Simulation summary

With DFT (r2SCAN), we obtain for BiCu3Se4 [I-42m] a net magnetic moment μ of 0.00 μB per atom. With DFT (r2SCAN), we obtain for Hg3Tl [Cmcm] a net magnetic moment μ of 0.00 μB per atom. Calculations on Ta3B2 [P4/mbm] with DFT (r2SCAN) yield a net magnetic moment μ of 0.00 μB per atom. With r2SCAN+rVV10, we obtain for BaAu2Sb2 [P21/m] a net magnetic moment μ of 0.00 μB per atom. Calculations on Pd15Te4 [I-43d] with DFT (r2SCAN) yield a net magnetic moment μ of 0.00 μB per atom. Calculations on MgCdSiS4 [I-4] with r2SCAN+rVV10 yield a net magnetic moment μ of 0.00 μB per atom. With DFT (r2SCAN), we obtain for ordered BeSn0.5Si0.5P2 [I-4] a net magnetic moment μ of 0.00 μB per atom. Calculations on Mn4N3 [Cmmm] with DFT (r2SCAN) yield a net magnetic moment μ of 0.04 μB per atom. With DFT (r2SCAN), we obtain for Ni12GeSb3 [P4/mmm] a net magnetic moment μ of 0.00 μB per atom. Calculations on KZr2Ir2Pt2AlAs2 [R3m] with DFT (r2SCAN) yield a net magnetic moment μ of 0.00 μB per atom. With r2SCAN+U, we obtain for K6Fe6SnSi17O48 [P1] a net magnetic moment μ of 0.00 μB per atom. With DFT (r2SCAN), we obtain for Ti10Si3B17 [P-3m1] a net magnetic moment μ of 0.00 μB per atom. Calculations on Sc3HfSiO4(AsO4)3 [P-4m2] with DFT (r2SCAN) yield a net magnetic moment μ of 0.00 μB per atom. With DFT (r2SCAN), we obtain for Co2NiSi [I-4m2] a net magnetic moment μ of 0.68 μB per atom. With DFT (r2SCAN), we obtain for Ni17Rh2O20 [P-1] a net magnetic moment μ of 0.05 μB per atom. With DFT (r2SCAN), we obtain for YHf7S12 [C2/m] a net magnetic moment μ of 0.00 μB per atom.